* [TeO2(C2H4NO2)2(OH)]− in water, octahedral, singlet, ligand bound by 2 amine N and 1 carboxyl O; ligand, in any protonation state: glycinate: B3LYP-D4/C-PCM with 12 explicit outer waters avg. d(Te–O_carboxyl) 2.129 angstrom, mean tellurium–amine nitrogen bond length 2.233 angstrom, average Te–O distance to the oxo ligands 1.869 angstrom, average tellurium–hydroxide bond distance 1.956 angstrom, number of H-bonds donated by the solute to the outer waters 4, number of H-bonds accepted from outer-shell waters 8